DFT results

r²SCAN+U gives Ge2VO6 (Cmmm) a reaction free energy of the OH* → O* step of 0.69 eV, a ΔG(*OH) of 0.56 eV and an absolute difference between 1.6 eV and the free energy change of the OH-to-O step of 0.91 eV.